1. TiHfO4(100) surface (I-4m2, tetragonal), 7.8 Å thick: LDA γ_surf 1.01 J/m2
2. Hg2SSe(11-20) surface (P3m1, trigonal), 4.2 Å thick: PBEsol γ_surf 0.15 J/m2
3. Zn4Se2TeS(100) surface (I-42m, tetragonal), 5.7 Å thick: PET-OMAD-S (machine-learned potential) γ_surf 0.33 J/m2
4. Mo2TiSi6(001) surface (C222, orthorhombic), 6.5 Å thick: r²SCAN γ_surf 2.19 J/m2
5. HfZrO4 (Cmmm), (100) surface, 6.8 Å film: PBE γ_surf 0.78 J/m2
6. 2H-ZnSe(10-10) surface, 7.0 Å thick: PBEsol+D3(BJ) (remark: doubtful: it includes the strain energy of another functional's geometry) γ_surf 0.68 J/m2; vs experimental value: ZnSe (F-43m): surface energy 0.6 J/m² ((110) face, fracture energy, fracture experiments)
7. Al2GaSb3(100) surface (Imm2, orthorhombic), 6.5 Å thick: PET-OMAD-S (machine-learned potential) γ_surf 0.59 J/m2
8. stishovite (SiO2) (P42/mnm, tetragonal), (100) surface, 14.8 Å thick: PBE γ_surf 0.98 J/m2; vs experimental value: SiO2 (phase not stated): mean surface energy 0.307 J/m² (silica)